Computed values

When monoclinic YbHgO2 (P2/c, #13) is calculated with HSEsol, the volume per atom is 16.6 Å³/atom.

When monoclinic Ta3V (Pm, #6) is calculated with r2SCAN meta-GGA, the volume per atom is 17.1 Å³/atom.

We ran r2SCAN meta-GGA on hexagonal Nb2MoZn6 (P63/mmc, #194) (non-spin-polarized) and found that its volume per atom is 14.3 Å³/atom.

When orthorhombic Ba2Ru2ZnSb4 (Cmcm, #63) is calculated with r2SCAN meta-GGA, the volume per atom is 25.9 Å³/atom.

When Pm3Sc3Tl2C2 (R-3m) is calculated with r2SCAN meta-GGA, the volume per atom is 22.4 Å³/atom.

When K2Ti5Te8 (Pm) is calculated with r2SCAN meta-GGA, the volume per atom is 28.2 Å³/atom.

We ran r2SCAN+rVV10 on monoclinic CuTaF8 (P21/c, #14) and found that its volume per atom is 12.9 Å³/atom.

When trigonal B8O3S6 (P321, #150) is calculated with r2SCAN+rVV10, the volume per atom is 14.1 Å³/atom.